DFT results

formula; symmetry; system; theory; remark; result
cubic AlLi3N2; Ia-3, No. 206; N_Al; r2SCAN with HSE06 band edges; -; "transition level above valence band (-2/-3) 3.54 eV; transition level below conduction band (-2/-3) 0.61 eV"
tetragonal Cu4SiP8; I4_1/a, No. 88; V_Si; r2SCAN with HSE06 band edges; -; "transition level above valence band (-3/-4) 1.75 eV; transition level below conduction band (-3/-4) 0.18 eV"
monoclinic Sr6SeS5; C2/m, No. 12; La_Sr, site multiplicity 4, Wyckoff letter i, coordinates 0.25, 0, 0.75; HSE06 hybrid DFT; -; "transition level above valence band (+1/0) 3.30 eV; transition level below conduction band (+1/0) 0.05 eV"
CdZnGe2P4; I-4; Li on Cd's site; HSE06 hybrid DFT; -; "transition level above valence band (0/-1) 0.03 eV; transition level below conduction band (0/-1) 1.82 eV"
monoclinic LiAlN4H8; P2_1/c, No. 14; Tm_Li; HSE06 hybrid DFT; "further charges may be stable; 4f levels left out"; "transition level above valence band (+2/+1) 3.46 eV; transition level below conduction band (+2/+1) 1.55 eV; transition level above valence band (+1/0) 4.92 eV; transition level below conduction band (+1/0) 0.09 eV"
cubic Sn4Zn3BaO12; Im-3, No. 204; Al_Zn; HSE06 hybrid DFT; -; "transition level above valence band (+1/0) 2.95 eV; transition level below conduction band (+1/0) 0.00 eV"
chalcopyrite ZnGeP2; I-42d; Al on Ge's site; HSE06 hybrid DFT; -; "transition level above valence band (0/-1) 0.03 eV; transition level below conduction band (0/-1) 1.86 eV"
Ba2Sn3O8; C2/m; interstitial O; HSE06 hybrid DFT; -; "transition level above valence band (+1/0) 1.05 eV; transition level below conduction band (+1/0) 2.81 eV; transition level above valence band (0/-2) 3.43 eV; transition level below conduction band (0/-2) 0.44 eV"
LiNbO3-type SnZnO3; R3c, No. 161; Li_Zn; r2SCAN with HSE06 band edges; -; "transition level above valence band (0/-1) 0.79 eV; transition level below conduction band (0/-1) 2.35 eV"
tetragonal CdMgSi2P4; I-4, No. 82; Al_Mg; r2SCAN with HSE06 band edges; -; "transition level above valence band (+1/0) 2.07 eV; transition level below conduction band (+1/0) 0.04 eV"
SrZn2Sb2; P-3m1; O on Sb's site; r2SCAN+rVV10 with HSE06 band edges; -; "transition level above valence band (0/-1) 0.01 eV; transition level below conduction band (0/-1) 0.36 eV"
HfSiO4; I41/amd; La on Hf's site next to interstitial H; r2SCAN meta-GGA; -; transition level above valence band (0/-2) 4.13 eV
tetragonal Ag2BaO2; I4_1/amd, No. 141; N_O; r2SCAN with HSE06 band edges; -; "transition level above valence band (+1/0) 0.73 eV; transition level below conduction band (+1/0) 2.33 eV; transition level above valence band (0/-1) 1.54 eV; transition level below conduction band (0/-1) 1.52 eV"
AlN; -; (C_N–C_N) defect complex; HSE06 hybrid DFT; C_N–C_N(+3) may not be converged; "transition level above valence band (+3/+2) 1.04 eV; transition level below conduction band (+3/+2) 4.56 eV"
Ca2MgWO6; P21/c; W vacancy; HSE06 hybrid DFT; further charges may be stable; "transition level above valence band (+4/+3) 0.85 eV; transition level below conduction band (+4/+3) 3.99 eV; transition level above valence band (+3/+2) 0.97 eV; transition level below conduction band (+3/+2) 3.88 eV; transition level above valence band (+2/0) 2.33 eV; transition level below conduction band (+2/0) 2.52 eV"
Ag2GeS3; Cmc21; Sb on Ge's site; HSE06 hybrid DFT; -; "transition level above valence band (+1/0) 0.69 eV; transition level below conduction band (+1/0) 0.95 eV; transition level above valence band (0/-1) 0.97 eV; transition level below conduction band (0/-1) 0.66 eV"
CdAlSbS; R3m; F on S's site; r2SCAN+rVV10 with HSE06 band edges; -; "transition level above valence band (+1/-1) 0.76 eV; transition level below conduction band (+1/-1) 0.28 eV"
α-quartz SiO2; P3_221, No. 154; (C_O–F_i) defect complex; PBE0; "C_O–F_i(-3) can rearrange into a lower defect; C_O–F_i(-3) may not be converged; C_O–F_i can rearrange into a lower defect"; transition level above valence band (-1/-3) 6.67 eV
ZrS3; Cmcm; Cl on S's site, site 4c at 0 0.72 0.25; r2SCAN+rVV10 with HSE06 band edges; -; "transition level above valence band (+1/-1) 1.59 eV; transition level below conduction band (+1/-1) 0.23 eV"
rhombohedral Al4CdSb4S; R3m, No. 160; H_i; HSE06 hybrid DFT; -; "transition level above valence band (+1/-1) 0.62 eV; transition level below conduction band (+1/-1) 0.73 eV"
triclinic In2ZnSe2S2; P1, No. 1; N_S, Wyckoff position 1a (0.35, 0.37, 0.25); r2SCAN+rVV10 with HSE06 band edges; -; "transition level above valence band (0/-1) 1.04 eV; transition level below conduction band (0/-1) 1.14 eV"
AgAlSiSe4; I-4; F on Se's site; r2SCAN+rVV10 with HSE06 band edges; -; "transition level above valence band (+1/0) 1.25 eV; transition level below conduction band (+1/0) 1.69 eV; transition level above valence band (0/-1) 1.29 eV; transition level below conduction band (0/-1) 1.64 eV"
Pd(IO3)2; Pbca; F on O's site, site 8c at 0.24 0.72 0.29; DD-RSH-CAM; -; "transition level above valence band (+1/0) 2.26 eV; transition level below conduction band (+1/0) 2.04 eV; transition level above valence band (0/-1) 2.48 eV; transition level below conduction band (0/-1) 1.83 eV"
HgCdTe2; P3m1; Li on Hg's site; HSE06 hybrid DFT; -; "transition level above valence band (0/-1) 0.04 eV; transition level below conduction band (0/-1) 0.57 eV"
orthorhombic In4Se3; Pnnm, No. 58; P_Se, Wyckoff site 4g, x = 0.35, y = 0.1, z = 0; HSE06 hybrid DFT; -; "transition level above valence band (0/-1) 0.00 eV; transition level below conduction band (0/-1) 0.60 eV"
trigonal NbAl3Ca3Si2O14; P321, No. 150; V_Si; r2SCAN with HSE06 band edges; further charges may be stable; "transition level above valence band (-3/-4) 3.98 eV; transition level below conduction band (-3/-4) 1.62 eV"
InSbO4; P21/c; interstitial H; HSE06 hybrid DFT; -; "transition level above valence band (+1/0) 2.71 eV; transition level below conduction band (+1/0) 0.02 eV"
tetragonal BeZnGe2N4; I-4, No. 82; V_Zn; DD-RSH-CAM; -; "transition level above valence band (0/-1) 1.68 eV; transition level below conduction band (0/-1) 2.69 eV; transition level above valence band (-1/-2) 2.20 eV; transition level below conduction band (-1/-2) 2.16 eV"
Sr3ZnPdO6; R-3c; Zn vacancy; DD-RSH-CAM; -; "transition level above valence band (+2/+1) 1.15 eV; transition level below conduction band (+2/+1) 4.18 eV; transition level above valence band (-1/-2) 2.06 eV; transition level below conduction band (-1/-2) 3.26 eV"
stannite-type ZnCu2SiS4; -; Si_Zn; r2SCAN with HSE06 band edges; -; "transition level above valence band (+2/+1) 0.87 eV; transition level below conduction band (+2/+1) 1.68 eV; transition level above valence band (+1/0) 1.14 eV; transition level below conduction band (+1/0) 1.40 eV; transition level above valence band (0/-1) 2.18 eV; transition level below conduction band (0/-1) 0.37 eV"
rhombohedral ScI3; R-3, No. 148; Al_Sc; HSE06 hybrid DFT; -; "transition level above valence band (0/-1) 2.94 eV; transition level below conduction band (0/-1) 0.10 eV"
orthorhombic SrO2H2; Pnma, No. 62; Li_Sr; HSE06 hybrid DFT; further charges may be stable; "transition level above valence band (0/-1) 0.89 eV; transition level below conduction band (0/-1) 5.03 eV"